{"formula": "GaNbO5Pb", "sg": "#15", "xc": "r2SCAN shifted to the HSE06 gap", "threshold energy for direct absorption of 1 per micrometer [eV]": 3.74, "calculated blueshift of the absorption onset from the bandgap [eV]": 0.32, "threshold energy for direct absorption of 10 per micrometer [eV]": 4.18, "α_dir(589 nm) [per μm]": 0.00, "η_max of an ideal 0.5 μm thick solar cell (direct transitions only) [%]": 0.6}
{"formula": "Cs3F6K2Tl", "sg": "#12", "xc": "r2SCAN shifted to the HSE06 gap with spin–orbit coupling", "threshold energy for direct absorption of 1 per micrometer [eV]": 5.23, "calculated blueshift of the absorption onset from the bandgap [eV]": 0.16, "threshold energy for direct absorption of 10 per micrometer [eV]": 5.34, "α_dir(589 nm) [per μm]": 0.00, "η_max of an ideal 0.5 μm thick solar cell (direct transitions only) [%]": 0.0}
{"formula": "ordered Sr0.5Ca0.5GeN2", "sg": "#82", "xc": "r2SCAN shifted to the HSE06 gap", "threshold energy for direct absorption of 1 per micrometer [eV]": 3.95, "calculated blueshift of the absorption onset from the bandgap [eV]": 0.07, "threshold energy for direct absorption of 10 per micrometer [eV]": 5.06, "α_dir(589 nm) [per μm]": 0.00, "η_max of an ideal 0.5 μm thick solar cell (direct transitions only) [%]": 0.1}
{"formula": "CsH2NO3S", "sg": "#62", "xc": "r2SCAN shifted to the HSE06 gap", "threshold energy for direct absorption of 1 per micrometer [eV]": 8.23, "calculated blueshift of the absorption onset from the bandgap [eV]": 1.18, "threshold energy for direct absorption of 10 per micrometer [eV]": 8.71, "α_dir(589 nm) [per μm]": 0.00, "η_max of an ideal 0.5 μm thick solar cell (direct transitions only) [%]": 0.0}
{"formula": "La3N3Se2Si", "sg": "#148", "xc": "r2SCAN shifted to the HSE06 gap", "threshold energy for direct absorption of 1 per micrometer [eV]": 3.27, "calculated blueshift of the absorption onset from the bandgap [eV]": 0.15, "threshold energy for direct absorption of 10 per micrometer [eV]": 3.61, "α_dir(589 nm) [per μm]": 0.00, "η_max of an ideal 0.5 μm thick solar cell (direct transitions only) [%]": 2.4}
{"formula": "O12Pm6W", "sg": "#148", "xc": "r2SCAN shifted to the HSE06 gap", "remark": "4f levels left out", "threshold energy for direct absorption of 1 per micrometer [eV]": 4.47, "calculated blueshift of the absorption onset from the bandgap [eV]": 0.07, "threshold energy for direct absorption of 10 per micrometer [eV]": 4.98, "α_dir(589 nm) [per μm]": 0.00, "η_max of an ideal 0.5 μm thick solar cell (direct transitions only) [%]": 0.0}
{"formula": "C30H44S4", "sg": "#2", "xc": "r2SCAN+rVV10 shifted to the HSE06 gap", "threshold energy for direct absorption of 1 per micrometer [eV]": 3.61, "calculated blueshift of the absorption onset from the bandgap [eV]": 0.07, "threshold energy for direct absorption of 10 per micrometer [eV]": 3.61, "α_dir(589 nm) [per μm]": 0.00, "η_max of an ideal 0.5 μm thick solar cell (direct transitions only) [%]": 0.7}
{"formula": "RbYO2", "sg": "R-3m", "xc": "r2SCAN shifted to the HSE06 gap", "threshold energy for direct absorption of 1 per micrometer [eV]": 5.35, "calculated blueshift of the absorption onset from the bandgap [eV]": 0.19, "threshold energy for direct absorption of 10 per micrometer [eV]": 5.69, "α_dir(589 nm) [per μm]": 0.00, "η_max of an ideal 0.5 μm thick solar cell (direct transitions only) [%]": 0.0}
{"formula": "ErInSnCl6", "sg": "P312", "xc": "r2SCAN+rVV10 shifted to the HSE06 gap", "remark": "4f levels left out", "threshold energy for direct absorption of 1 per micrometer [eV]": 4.10, "calculated blueshift of the absorption onset from the bandgap [eV]": 0.04, "threshold energy for direct absorption of 10 per micrometer [eV]": 4.52, "α_dir(589 nm) [per μm]": 0.00, "η_max of an ideal 0.5 μm thick solar cell (direct transitions only) [%]": 0.0}
{"formula": "NaBaNdGe3O9", "sg": "P212121", "xc": "r2SCAN shifted to the HSE06 gap", "remark": "4f levels left out", "threshold energy for direct absorption of 1 per micrometer [eV]": 5.59, "calculated blueshift of the absorption onset from the bandgap [eV]": 0.18, "threshold energy for direct absorption of 10 per micrometer [eV]": 6.36, "α_dir(589 nm) [per μm]": 0.00, "η_max of an ideal 0.5 μm thick solar cell (direct transitions only) [%]": 0.0}
{"formula": "C13H10CdFNO5", "sg": "#2", "xc": "r2SCAN+rVV10 shifted to the HSE06 gap", "threshold energy for direct absorption of 1 per micrometer [eV]": 4.48, "calculated blueshift of the absorption onset from the bandgap [eV]": 0.15, "threshold energy for direct absorption of 10 per micrometer [eV]": 4.93, "α_dir(589 nm) [per μm]": 0.00, "η_max of an ideal 0.5 μm thick solar cell (direct transitions only) [%]": 0.0}
{"formula": "LaNO5Pb", "sg": "#8", "xc": "r2SCAN+rVV10 shifted to the HSE06 gap", "threshold energy for direct absorption of 1 per micrometer [eV]": 3.49, "calculated blueshift of the absorption onset from the bandgap [eV]": 0.14, "threshold energy for direct absorption of 10 per micrometer [eV]": 3.81, "α_dir(589 nm) [per μm]": 0.00, "η_max of an ideal 0.5 μm thick solar cell (direct transitions only) [%]": 1.2}
{"formula": "MnUCl6", "sg": "P-31c", "xc": "r2SCAN+U+rVV10 shifted to the HSE06 gap", "threshold energy for direct absorption of 1 per micrometer [eV]": 3.08, "calculated blueshift of the absorption onset from the bandgap [eV]": 0.04, "threshold energy for direct absorption of 10 per micrometer [eV]": 4.57, "α_dir(589 nm) [per μm]": 0.00, "η_max of an ideal 0.5 μm thick solar cell (direct transitions only) [%]": 1.4}
{"formula": "RbUBr5", "sg": "C2/c", "xc": "r2SCAN+U shifted to the HSE06 gap", "threshold energy for direct absorption of 1 per micrometer [eV]": 3.73, "calculated blueshift of the absorption onset from the bandgap [eV]": 0.53, "threshold energy for direct absorption of 10 per micrometer [eV]": 4.15, "α_dir(589 nm) [per μm]": 0.00, "η_max of an ideal 0.5 μm thick solar cell (direct transitions only) [%]": 0.6}
{"formula": "C12H10N10Zn", "sg": "#2", "xc": "r2SCAN+rVV10 shifted to the HSE06 gap", "threshold energy for direct absorption of 1 per micrometer [eV]": 4.41, "calculated blueshift of the absorption onset from the bandgap [eV]": 0.09, "threshold energy for direct absorption of 10 per micrometer [eV]": 4.75, "α_dir(589 nm) [per μm]": 0.00, "η_max of an ideal 0.5 μm thick solar cell (direct transitions only) [%]": 0.0}
{"formula": "As2O6TiZn", "sg": "#6", "xc": "r2SCAN shifted to the HSE06 gap", "threshold energy for direct absorption of 1 per micrometer [eV]": 4.21, "calculated blueshift of the absorption onset from the bandgap [eV]": 0.14, "threshold energy for direct absorption of 10 per micrometer [eV]": 4.24, "α_dir(589 nm) [per μm]": 0.00, "η_max of an ideal 0.5 μm thick solar cell (direct transitions only) [%]": 0.0}
{"formula": "C13H15IO4", "sg": "#1", "xc": "r2SCAN+rVV10 shifted to the HSE06 gap", "threshold energy for direct absorption of 1 per micrometer [eV]": 5.17, "calculated blueshift of the absorption onset from the bandgap [eV]": 0.40, "threshold energy for direct absorption of 10 per micrometer [eV]": 5.52, "α_dir(589 nm) [per μm]": 0.00, "η_max of an ideal 0.5 μm thick solar cell (direct transitions only) [%]": 0.0}
{"formula": "FeOF", "sg": "Pmmn", "xc": "r2SCAN+U+rVV10 shifted to the HSE06 gap", "threshold energy for direct absorption of 1 per micrometer [eV]": 3.69, "calculated blueshift of the absorption onset from the bandgap [eV]": 0.24, "threshold energy for direct absorption of 10 per micrometer [eV]": 3.89, "α_dir(589 nm) [per μm]": 0.00, "η_max of an ideal 0.5 μm thick solar cell (direct transitions only) [%]": 0.7}
{"formula": "BBiGa2O6", "sg": "#15", "xc": "r2SCAN shifted to the HSE06 gap with spin–orbit coupling", "threshold energy for direct absorption of 1 per micrometer [eV]": 4.23, "calculated blueshift of the absorption onset from the bandgap [eV]": 0.29, "threshold energy for direct absorption of 10 per micrometer [eV]": 4.44, "α_dir(589 nm) [per μm]": 0.00, "η_max of an ideal 0.5 μm thick solar cell (direct transitions only) [%]": 0.0}
{"formula": "Br3Cd2F", "sg": "#12", "xc": "r2SCAN+rVV10 shifted to the HSE06 gap", "threshold energy for direct absorption of 1 per micrometer [eV]": 4.37, "calculated blueshift of the absorption onset from the bandgap [eV]": 0.32, "threshold energy for direct absorption of 10 per micrometer [eV]": 5.15, "α_dir(589 nm) [per μm]": 0.00, "η_max of an ideal 0.5 μm thick solar cell (direct transitions only) [%]": 0.0}
{"formula": "ordered Na0.5Li0.5BaCl3", "sg": "#14", "xc": "r2SCAN+rVV10 shifted to the HSE06 gap", "threshold energy for direct absorption of 1 per micrometer [eV]": 7.13, "calculated blueshift of the absorption onset from the bandgap [eV]": 0.08, "threshold energy for direct absorption of 10 per micrometer [eV]": 7.35, "α_dir(589 nm) [per μm]": 0.00, "η_max of an ideal 0.5 μm thick solar cell (direct transitions only) [%]": 0.0}
{"formula": "GaO6SbSr2", "sg": "#14", "xc": "r2SCAN shifted to the HSE06 gap", "threshold energy for direct absorption of 1 per micrometer [eV]": 3.80, "calculated blueshift of the absorption onset from the bandgap [eV]": 0.55, "threshold energy for direct absorption of 10 per micrometer [eV]": 4.68, "α_dir(589 nm) [per μm]": 0.00, "η_max of an ideal 0.5 μm thick solar cell (direct transitions only) [%]": 0.3}
{"formula": "MnO6Se2Sr", "sg": "#14", "xc": "r2SCAN+U shifted to the HSE06 gap", "threshold energy for direct absorption of 1 per micrometer [eV]": 4.89, "calculated blueshift of the absorption onset from the bandgap [eV]": 0.01, "threshold energy for direct absorption of 10 per micrometer [eV]": 5.39, "α_dir(589 nm) [per μm]": 0.00, "η_max of an ideal 0.5 μm thick solar cell (direct transitions only) [%]": 0.0}
{"formula": "Cl6Li2U", "sg": "#163", "xc": "r2SCAN+rVV10 shifted to the HSE06 gap", "threshold energy for direct absorption of 1 per micrometer [eV]": 3.78, "calculated blueshift of the absorption onset from the bandgap [eV]": 0.58, "threshold energy for direct absorption of 10 per micrometer [eV]": 5.56, "α_dir(589 nm) [per μm]": 0.00, "η_max of an ideal 0.5 μm thick solar cell (direct transitions only) [%]": 0.6}